Computed values

Q: What does rev-vdW-DF2 give for interstitial O in the subsurface of Si/Ti-terminated TiSi(210) (axes b < c < a, the most weakly bound atom of an adsorbed layer of 5.1 O atoms/nm² (5 per cell), with the others left on the surface, most stable site up to 2.15 Å deep) (remark: this method missed its lab check on pure metals)?
A: The ΔE vs. O(ads) is 1.17 eV.